Calculated properties

Crystal  Case  Functional  Ru-C bond length in the transition state (breaking bond) [Å]  Imaginary frequency of the transition state (magnitude, rigid slab) [1/cm]  Transition-state net Bader charge of the adsorbate [e]  ZPE correction to the forward barrier [eV]
reaction Ru(CH3)Cp(CO)2* → RuCp(CO)2* + CH3* on Ru(0001) precovered with 7.5 CO per nm²  surface cell area 1.59 nm²  rev-vdW-DF2  2.47  321  -0.55  -0.10